{"compound": "Bi1 O6 Pt1 Ra1", "space_group": "P312", "method": "r²SCAN", "shortest Pt–O distance [Å]": 1.98, "shortest Bi–O distance [Å]": 2.13, "shortest Ra–O distance [Å]": 2.77}
{"compound": "Au2 Ba1 H6 K1", "space_group": "C2/c", "method": "HSE06", "calculated SOC-corrected band gap [eV]": 0.00}
{"compound": "Ag3Zn2F8", "space_group": "C2/m", "method": "r²SCAN", "avg. Bader vol. (Ag) [Å^3]": 17.1, "avg. Bader vol. (Zn) [Å^3]": 9.1, "avg. Bader vol. (F) [Å^3]": 14.3}
{"compound": "Au1 Sb2 Sr4", "space_group": "R3̄m", "method": "r2SCAN+rVV10", "formation energy from the elements [eV atom⁻¹]": -1.04}
{"compound": "YAG (yttrium aluminium garnet)", "method": "r²SCAN", "Vzz at the Y nucleus [×10²¹ V/m²]": -7.36, "(Vxx − Vyy)/Vzz at the Y site": 0.46, "Vzz at the O nucleus [×10²¹ V/m²]": 2.62, "(Vxx − Vyy)/Vzz at the O site": 0.88, "O quadrupolar coupling magnitude [MHz]": 1.62, "highest pure quadrupole resonance frequency of oxygen [MHz]": 0.437}
{"compound": "Cu2 Se4 V1", "space_group": "P4̄2m", "method": "r2SCAN+rVV10", "V quadrupolar coupling magnitude [MHz]": 0.829, "highest pure quadrupole resonance frequency of vanadium [MHz]": 0.178, "Vzz at the Se nucleus [×10²¹ V/m²]": -10.7, "(Vxx − Vyy)/Vzz at the Se site": 0.49}
{"compound": "La1 Pm2 Rb3 Te6", "space_group": "C2/m", "method": "r2SCAN+rVV10", "density-of-states mass of conduction electrons [mₑ]": 1.3, "electron effective density of states (Nc) at room temperature [cm^-3]": 3.9e+19, "splitting between the lowest and second-lowest conduction bands [eV]": 0.19, "effective mass of a hole (m*h) [mₑ]": 0.62, "density-of-states mass md* for holes [mₑ]": 1.2, "effective density of states for holes at room temperature [cm^-3]": 3.3e+19}
{"compound": "Hf1 Pd3 Sb4 Sr2", "space_group": "P4̄m2", "method": "r²SCAN", "free-carrier plasma energy without interband screening [eV]": 3.43, "lowest bare plasma energy over all polarisations [eV]": 0.90, "lowest plasmon energy [eV]": 13.48, "solar energy absorption of an opaque layer [%]": 53, "visible light transmittance of a 10 nm film [%]": 38, "spectral width of the hyperbolic regime [eV]": 0.79}
{"compound": "Eu1 I4 Pb1", "space_group": "C2/m", "method": "r2SCAN+rVV10", "Vzz at the Pb nucleus [×10²¹ V/m²]": 1.24, "(Vxx − Vyy)/Vzz at the Pb site": 0.13, "Vzz at the Eu nucleus [×10²¹ V/m²]": 1.08, "(Vxx − Vyy)/Vzz at the Eu site": 0.13, "Eu quadrupolar coupling magnitude [MHz]": 23.5, "highest pure quadrupole resonance frequency of europium [MHz]": 7.04}
{"compound": "Cd1 Cl1 S2 Sb1", "space_group": "Pnma", "method": "r²SCAN", "energy above the convex hull [meV atom⁻¹]": 0.0, "cohesive energy [eV atom⁻¹]": 2.90, "crystallographic density Dx [g/cm^3]": 4.63, "E_form (SOC) [eV atom⁻¹]": -0.731}
{"compound": "Zr₃InC₂ MAX phase", "method": "r²SCAN", "⟨ε2^inter⟩ (800–2500 nm)": 23}
{"compound": "Mn5 Pd1 Pt4", "space_group": "Pmmm", "method": "r²SCAN", "average net Bader charge per Mn atom [e]": 0.92, "average net Bader charge per Pd atom [e]": -0.68, "average net Bader charge per Pt atom [e]": -0.98}
{"compound": "EuThV2O8", "space_group": "I-4m2", "method": "r²SCAN", "formation energy from the elements [eV atom⁻¹]": -3.25}
{"compound": "MgPt7Si2", "space_group": "I4/mmm", "method": "r²SCAN", "absorptive part of the interband relative permittivity at 3 eV": 13, "absorptive part of the interband relative permittivity at 5 eV": 6.4}
{"compound": "Pd6Zn2B", "space_group": "Fm-3m", "method": "r²SCAN", "absorptive part of the interband relative permittivity at 0.5 eV": 22, "absorptive part of the interband relative permittivity at 0.75 eV": 20, "absorptive part of the interband relative permittivity at 1 eV": 25, "absorptive part of the interband relative permittivity at 1.25 eV": 58, "absorptive part of the interband relative permittivity at 1.5 eV": 40, "absorptive part of the interband relative permittivity at 2 eV": 25}
{"compound": "In3 La1 Zn1", "space_group": "I4mm", "method": "r²SCAN", "avg. Bader vol. (La) [Å^3]": 26.1, "avg. Bader vol. (Zn) [Å^3]": 19.4, "avg. Bader vol. (In) [Å^3]": 26.4}
{"compound": "TlPm(SO4)2", "space_group": "C2/m", "method": "r²SCAN", "Tl 6s electron count per atom (filled states)": 2.0, "Tl 6s-band center vs. VBM (occupied states) [eV]": -1.78, "Tl 6p electron count per atom (filled states)": 0.4, "Tl 6p-band center vs. VBM (occupied states) [eV]": -3.24, "Pm 5d electron count per atom (filled states)": 1.1, "Pm 5d-band center vs. VBM (occupied states) [eV]": -4.07}
{"compound": "LaPd6Ge4", "space_group": "P-6m2", "method": "r²SCAN", "shear modulus of elasticity [GPa]": 41.9, "E-modulus [GPa]": 115, "Poisson's ratio": 0.37, "crystallographic density Dx [g/cm^3]": 9.60, "bulk modulus of elasticity [GPa]": 146, "AU": 0.02}
{"compound": "Au1 O4 Te1", "space_group": "P2₁/c", "method": "HSE06", "maximum magnitude of the atomic-sphere moment μ(Au) [μB]": 0.48}
{"compound": "ordered W₀.₂₅Mo₀.₇₅", "space_group": "Cm", "method": "r²SCAN", "Mo–Mo nearest-neighbor distance [Å]": 2.73, "shortest W–Mo distance [Å]": 2.73}
{"compound": "Ag4 Pd1 Sr1", "space_group": "F4̄3m", "method": "r²SCAN", "DOS at the Fermi level [per eV per atom]": 0.24}
{"compound": "La12Ni6Sn", "space_group": "Im-3", "method": "r²SCAN", "average volume per atom [Å3/atom]": 28.2}
{"compound": "Fr1 Ni1 O9 P3", "space_group": "R32", "method": "r2SCAN+U", "energy above the convex hull [meV atom⁻¹]": 0.0, "crystallographic density Dx [g/cm^3]": 3.77, "E_form (SOC) [eV atom⁻¹]": -2.324}
{"compound": "Ni1 Ru1 Zr2", "space_group": "P4/mmm", "method": "r²SCAN", "elastic stiffness constant C11 [GPa]": 272, "elastic stiffness constant C12 [GPa]": 106, "elastic stiffness constant C13 [GPa]": 114, "elastic stiffness constant C33 [GPa]": 244, "elastic stiffness constant C44 [GPa]": 57.5, "elastic stiffness constant C66 [GPa]": 55.7}
{"compound": "H2 Np1 O6 Y1", "space_group": "P1̄", "method": "r²SCAN", "Y 4d electron count per atom (filled states)": 1.0, "Y 4d-band center vs. VBM (occupied states) [eV]": -2.85, "Np 6d electron count per atom (filled states)": 1.7, "Np 6d-band center vs. VBM (occupied states) [eV]": -3.38, "Np 5f electron count per atom (filled states)": 3.5, "Np 5f-band center vs. VBM (occupied states) [eV]": -2.10}
{"compound": "Cu1 Ga3 Zr2", "space_group": "P6₃/mmc", "method": "r²SCAN", "absorptive part of the interband relative permittivity at 0.5 eV": 46, "absorptive part of the interband relative permittivity at 0.75 eV": 37, "absorptive part of the interband relative permittivity at 1 eV": 38, "absorptive part of the interband relative permittivity at 1.25 eV": 29, "absorptive part of the interband relative permittivity at 1.5 eV": 21, "absorptive part of the interband relative permittivity at 2 eV": 23}
{"compound": "Al3 Ir1 Sc2", "space_group": "R3̄m", "method": "r²SCAN", "absorptive part of the interband relative permittivity at 3 eV": 11, "absorptive part of the interband relative permittivity at 5 eV": 9.6}
{"compound": "Ba1 P2 Pt2 Y1", "space_group": "P3̄m1", "method": "r²SCAN", "plasma frequency [eV]": 3.87, "Fermi-surface rms average of vF [×10⁵ m/s]": 8.02, "resistivity–mean free path product (ρλ) [×10⁻¹⁶ Ω m²]": 26.9, "smallest principal plasma frequency [eV]": 0.63, "Drude plasma energy (maximum over directions) [eV]": 4.72, "ρ0λ along the best axis [×10⁻¹⁶ Ω m²]": 18.1}
{"compound": "titanium(III) borate", "space_group": "C2/c", "method": "r2SCAN+U", "me* [mₑ]": 4.20}
{"compound": "Eu2 H3 O9 P3", "space_group": "P1̄", "method": "r²SCAN", "Eu 5d electron count per atom (filled states)": 1.1, "Eu 5d-band center vs. VBM (occupied states) [eV]": -3.32, "Eu 4f electron count per atom (filled states)": 6.2, "Eu 4f-band center vs. VBM (occupied states) [eV]": -0.99, "H 1s electron count per atom (filled states)": 1.1, "H 1s-band center vs. VBM (occupied states) [eV]": -3.96}
{"compound": "Y2Ni3Zn", "space_group": "P63/mmc", "method": "r²SCAN", "formation energy from the elements [eV atom⁻¹]": -0.37}
{"compound": "Ge1 In3 Na2", "space_group": "Cm", "method": "r²SCAN", "absorption cross section per unit volume of a small sphere in water from 400 to 700 nm [μm²/μm³]": 11, "absorption cross section per unit volume of a small sphere in water from 700 to 1350 nm [μm²/μm³]": 5.1}